NaCuHgSiS$_4$ in I$\bar{4}$ was studied in hybrid DFT (HSE06), where its volume per atom equals 22 Å³/atom.
CoNiSn$_4$ in R$\bar{3}$m was studied in DFT (PBEsol), where its density of states within about 0.2 eV of the Fermi energy equals 0.402 states/eV per atom, its Hill-averaged shear modulus G$_H$ equals 44.81 GPa, its isotropic Young's modulus in the Voigt–Reuss–Hill (VRH) scheme equals 117.2 GPa, its stiffness matrix element C11 equals 158.2 GPa, its stiffness matrix element C12 equals 71.71 GPa and its stiffness matrix element C13 equals 75.06 GPa.
AuB in P4/nmm was studied in hybrid DFT (HSE06), where its density of states within about 0.2 eV of the Fermi energy equals 0.260 states/eV per atom and its mean carrier speed at the Fermi energy equals 7.548 10⁵ m/s.
Within vdW-DF-cx, InGa$_2$AsSb$_2$ in P3m1 (-4.5% biaxial strain parallel to (10$\bar{1}$0), zero out-of-plane strain) is found to have a density of states within about 0.2 eV of the Fermi energy of 0.068 states/eV per atom.
Within DFT (PBEsol), MgPdGa in I4mm is found to have a ΔH$_f$ of -0.6 eV atom⁻¹.
Within WC, SrLa in P$\bar{3}$m1 (remark: doubtful: it includes the strain energy of another functional's geometry) is found to have a ΔH$_f$ of 0.1 eV atom⁻¹.
Within DFT (PBEsol), MgScZr$_2$ in P4mm (remark: without LO-TO splitting) is found to have a highest optical phonon frequency at Γ of 234 cm-1.
Within DFT (PBEsol), Ni$_2$C in Pnnm is found to have a calculated VBM–CBM gap of 0.0 eV.
Within DFT (r2SCAN), LaTi$_2$InC in P4/mmm (at the lattice parameters of LaTi$_2$AlC) is found to have a calculated VBM–CBM gap of 0.0 eV.
Within DFT (PBEsol), TiSn$_2$ in I4/mcm is found to have a ΔH$_f$ of -0.3 eV atom⁻¹.
TiMo2Cu in F-43m was studied in MACE-MPA-0 (machine-learned potential), where its volume per atom equals 15 Å³/atom.
Mg$_6$In$_2$N in Fm$\bar{3}$m was studied in DFT (PBEsol), where its density of states within about 0.2 eV of the Fermi energy equals 0.450 states/eV per atom.
Zr$_3$N in P6$_3$22 was studied in DFT-LDA, where its ΔH$_f$ equals -1.2 eV atom⁻¹.
Within DFT (PBEsol), Sc$_3$CuNi$_2$ in P4/mmm is found to have a ΔH$_f$ of -0.4 eV atom⁻¹.
Within AM05, YCu$_4$Zn$_2$ in I4/mmm is found to have a density of states within about 0.4 eV of the Fermi energy of 0.422 states/eV per atom.
ordered Rb$_{0.5}$Li$_{0.5}$HCl$_2$ in I422 was studied in DFT (r2SCAN) (remark: without LO-TO splitting), where its highest optical phonon frequency at Γ equals 878 cm-1.
NaCd2GaSe2S2 in Fmm2 was studied in r2SCAN+D3(BJ), where its volume per atom equals 25 Å³/atom.
Within SG4, In$_2$Ga$_3$AlP$_6$ in P$\bar{4}$m2 is found to have a lowest Γ-point phonon frequency excluding acoustic modes (imaginary reported as negative) of 52.29 cm-1.
Within DFT (PBEsol), SrIr$_2$Ge$_2$ in Fmmm is found to have a volume per atom of 19 Å³/atom.
Within hybrid DFT (HSE06), Cu$_2$GeS$_3$ (copper germanium sulfide) in Imm2 (-0.75% axial strain in the [010] direction) is found to have a strain energy of 0.328 meV/atom and a uniaxial stress σ (positive in tension) of -0.764 GPa.
Within HSE06+D3, SO2 in Aea2 (at 2 GPa) is found to have a lowest Γ-point phonon frequency excluding acoustic modes (imaginary reported as negative) of 69.05 cm-1.
In$_3$AlNP$_3$ in Cm (+3.6% [001]/[010] shear strain) was studied in DFT (PBEsol), where its calculated VBM–CBM gap equals 0.0 eV.
Within DFT-LDA, ordered Ba$_2$Mg$_{1.5}$Zn$_{0.5}$Al in Cm is found to have a calculated VBM–CBM gap of 0.0 eV.
LaAgPdIn in R3m was studied in PET-OMat-S (machine-learned potential), where its volume per atom equals 24 Å³/atom.